formula	symmetry	theory	shear modulus of elasticity [GPa]	E-modulus [GPa]
In₂SCl₄	#2	r²SCAN+rVV10	11	29
NaLaHf₂O₆	#31	r2SCAN	88	224
LuYS3	Pnma	r²SCAN+rVV10	36	93
CoZn	#141	r2SCAN	55	146
Na₂Hf₅N₆	#166	r2SCAN	46	123
AgAl5Te2Se6	P2	r²SCAN+rVV10	21	55
AuIn₃O₆	#2	r2SCAN	62	166
SrAcAlTiO6	F-43m	r2SCAN	123	305
Ni₃BeSi₂	#164	PBEsol	65	176
CaSiO3	C2/c	r2SCAN	44	112
MgSnF4	P-1	r2SCAN	33	76
Sc₂GaHfSe₆	#12	r²SCAN+rVV10	21	50